ωB97M-V/SMD//B3LYP-D4 with no outer waters gives [TiO(C2H5NO2)(H2O)4]2+ in water (distorted octahedral, singlet, ligand bound by 1 carboxyl O, protonated at amine N; ligand, in any protonation state: glycinate) a Wiberg bond order between titanium and the coordinated carboxyl oxygen of 0.62, a WBI for the terminal Ti–oxo bond of 2.08, a lowest Wiberg index between titanium and an aqua ligand of 0.15 and a highest Wiberg bond index (WBI) between Ti and a coordinated water molecule of 0.39.